Calculated properties

Q: What does r2SCAN+rVV10 with HSE06 band edges give for substitutional I on the Te site in Cs₂Te₂ [Pbam]?
A: The unpaired-electron count n_unp at a net charge of +1 is 0.00, the unpaired-electron count n_unp at a net charge of 0 is 1 and the unpaired-electron count n_unp at a net charge of -1 is 0.00.

Q: What does r2SCAN with HSE06 band edges give for C on O's site in BiB3O6 [Pca21] (site 4a at 0.21 0.31 0.54)?
A: The unpaired-electron count n_unp at a net charge of +4 is 0.00, the unpaired-electron count n_unp at a net charge of +2 is 0.00, the unpaired-electron count n_unp at a net charge of +1 is 1, the unpaired-electron count n_unp at a net charge of 0 is 0.00 and the unpaired-electron count n_unp at a net charge of -2 is 0.00.